Calculations on ZnIn2GeO6 (R3) with r²SCAN yield a shear modulus of 65 GPa and a Young's modulus of 169 GPa.
Calculations on 1T-RhTe2 (P-3m1) with r²SCAN+rVV10 yield a shear modulus of 22 GPa and a Young's modulus of 59 GPa.